{"formula": "(111) surface of germanium with every outermost atom terminated by a single hydrogen atom", "case": "etch step (*Ge)GeHF2 → *GeF + GeHF(g) (GeHF leaving), 1.25 nm² slab model", "xc": "HSE06-D3(BJ)//r2SCAN+rVV10 with a CCSD(T) cluster correction", "remark": "r2SCAN+rVV10 missed its lab check on desorption", "reaction energy ΔE with the products at infinite separation [eV]": 1.97}
{"formula": "bond cleavage in HCOOH* yielding CHOH* and O* on the (111) facet of Ir after preadsorption of 1.9 C5H4Et per nm²", "case": "lateral cell area: 1.61 nm²", "xc": "rev-vdW-DF2", "remark": "this method missed its lab check on clean surfaces' barriers; any barrier to entering the layer is left out", "E_TS relative to the gas-phase reactant [eV]": 0.19}
{"formula": "amorphous gallium zinc oxide with an atomic Ga:Zn ratio of 5:1", "case": "H atom (of a hydroxyl; nearest O at 0.981 and 1.65 Å; its O has Ga at 1.85 Å (which has 4 O), Zn at 2.13 Å (5 O)) at interstitial H (charge -1; as a hydroxyl; nearest metals Ga at 2.3 Å, Ga at 2.5 Å, Ga at 2.6 Å, Zn at 2.7 Å and Ga at 2.9 Å)", "xc": "LAK on r2SCAN geometries", "remark": "such values missed their lab check, which had only other elements; a learned potential made the glass; metals trap two of the electrons", "nuclear quadrupole coupling constant C_Q of ²H [MHz]": 0.235, "EFG asymmetry parameter η": 0.09}
{"formula": "thermal ALD of CuAl on Al/Cu-terminated η2-CuAl(001) (axes b < c < a) from [Cu(iPr-amd)]2, then Al(CH3CH(CH2)CH3)3", "case": "doses: 10 Pa for 2 s then 100 Pa for 10 s, with 5 s purges, iPr-amd: N,N'-diisopropylacetamidinate", "xc": "a mean-field microkinetic model on r2SCAN+rVV10//rev-vdW-DF2 (worse than guessing on published processes)", "remark": "this model missed its lab check; growth from the precursor alone may be false; the precursor already loosens a ligand as it lands; the model has no sink for the precursor's carbon, so any that stays limits growth; the cycles deposit an excess of the co-reactant's metal, off the film's composition; the co-reactant alone keeps depositing its own metal", "net areal density of Al atoms added per cycle at 400 °C [atoms/nm²]": 4.9e+06, "net areal density of Cu atoms added per cycle at 400 °C [atoms/nm²]": 4.2}
{"formula": "GaN(10-10), with one NH2 on each top Ga and one H on each top N", "case": "etch step *Ga + *NH + HF(g) + NH3(g) → *Ga-F + *NH-H + NH3(g) (HF splitting its H-F bond over Ga and NH, with NH3 as the proton's relay), 0.99 nm² cell", "xc": "r2SCAN+rVV10", "vibrational zero-point term in the energy of co-adsorption of both unreacted molecules [eV]": 0.17}
{"formula": "am-Ga2O3", "case": "Ga atom (with a share of the trapped electrons; neighbours O at 1.89, 1.92 and 1.98 Å; nearest metal Ga at 2.50 Å; 4.75 Å from the defect) at interstitial H (charge -1; as a hydroxyl; nearest metals Ga at 2.4 Å, Ga at 2.4 Å, Ga at 2.9 Å, Ga at 3.3 Å and Ga at 3.4 Å)", "xc": "DFT-r2SCAN", "remark": "a learned potential made the glass; metals trap two of the electrons; includes a lasting rearrangement of the glass", "change in s-orbital occupation in the atomic sphere relative to the same atom in the defect-free structure": 0.17}
{"formula": "dinickel silicide (Ni2Si)", "sg": "Pnma", "case": "vacancy-mediated migration of Fe, at a Ni lattice site with a paired Ni vacancy, cell axes ordered b < a < c", "xc": "DFT-r2SCAN", "remark": "this method missed its lab check", "diffusion activation energy at constant vacancy concentration [eV]": 1.26}
{"formula": "an isolated pair of neutral Ta and Pb atoms", "case": "lowest electronic state found, head-on collision, by centre-of-mass energy", "xc": "scalar-relativistic r2SCAN", "remark": "not checked against measurements; lacks spin-orbit coupling, which matters here", "r_min(E = 1 eV) [Å]": 2.106, "r_min(E = 3 eV) [Å]": 2.007, "r_min(E = 10 eV) [Å]": 1.817, "r_min(E = 30 eV) [Å]": 1.577, "r_min(E = 100 eV) [Å]": 1.287}